Formula  Symmetry  Method  Remark  Result
L12 Ni3Pt  Pm-3m, #221  HSE06  -  N(E) within ~0.2 eV of E_F 0.424 states/eV per atom; DOS spin polarization near E_F -30.72 %; maximum site-projected spin moment 0.968 Bohr magnetons
VBaO2H  P4/mmm, #123  SOGGA  -  N(E) within ~0.2 eV of E_F 0.390 states/eV per atom; DOS spin polarization near E_F 52.71 %; maximum site-projected spin moment 1.635 Bohr magnetons
ordered HgS0.75Se0.25  Cm, #8  LDA  doubtful: it includes the strain energy of another functional's geometry  ΔE_f -0.22 eV per atom
AlTi2Mo  Fm-3m, #225  LDA  -  N(E) within ~0.2 eV of E_F 0.728 states/eV per atom; ⟨v_F⟩ 3.056 10⁵ m/s